At the r2SCAN+rVV10 with HSE06 band edges level, orthorhombic iron diarsenide (010) on an orthorhombic Y3GaO6(110) substrate shows a VBO (FeAs2 relative to Y3GaO6) of 2.26 eV and a CBO (FeAs2 relative to Y3GaO6) of -1.85 eV. According to r2SCAN+rVV10, P-3m1 Ag2F(10-10) on P63/mmc MgMoN2(10-12) (remark: this method failed a lab check: work of separation) has a W_sep of 1.83 J/m^2. At the r2SCAN+rVV10 level, hexagonal Nb2AlC(10-10) grown on tetragonal calcium chromate (100) shows a smallest cross-interface atomic separation of 1.78 angstrom and an interface dipole potential of -1.11 eV. According to r2SCAN+rVV10 with HSE06 band edges, tetragonal neodymium oxychloride (001) on a tetragonal cadmium tin phosphide (100) substrate (remark: 4f levels left out) has a VBO (NdOCl relative to CdSnP2) of -2.35 eV and a CBO (NdOCl relative to CdSnP2) of 2.39 eV.